Calculated properties

Ba-Au-Sn compound BaAu₂Sn₂ (No. 129), element: Ba by PBEsol, harmonic -> lowest non-acoustic phonon frequency at Γ using the PBEsol functional (negative values denote imaginary modes) -16 cm⁻¹, ω_max(Γ) (PBEsol, no NAC) 157 cm⁻¹, min ωph(q) over cell-doubling q (PBEsol, < 0 if imaginary) -20 cm⁻¹, most negative phonon frequency (PBEsol, 0 if no imaginary modes) -20 cm⁻¹, PBEsol highest phonon frequency ω_max 161 cm⁻¹
ψ-Au₃In₂ by PBEsol, harmonic -> lowest non-acoustic phonon frequency at Γ using the PBEsol functional (negative values denote imaginary modes) 42 cm⁻¹, ω_max(Γ) (PBEsol, no NAC) 153 cm⁻¹, min ωph(q) over cell-doubling q (PBEsol, < 0 if imaginary) -25 cm⁻¹, most negative phonon frequency (PBEsol, 0 if no imaginary modes) -25 cm⁻¹, PBEsol highest phonon frequency ω_max 161 cm⁻¹
NiAs-type scandium monotelluride, element: Te by PBEsol, harmonic -> lowest non-acoustic phonon frequency at Γ using the PBEsol functional (negative values denote imaginary modes) 120 cm⁻¹, ω_max(Γ) (PBEsol, no NAC) 230 cm⁻¹, min ωph(q) over cell-doubling q (PBEsol, < 0 if imaginary) 38 cm⁻¹, most negative phonon frequency (PBEsol, 0 if no imaginary modes) 0 cm⁻¹, PBEsol highest phonon frequency ω_max 231 cm⁻¹, PBEsol mean phonon frequency ⟨ω⟩ 147 cm⁻¹